DFT results

When W3Mo2 in C2/m is calculated with DFT (PBEsol), the minimum distance between any two atoms is 2.719 Å.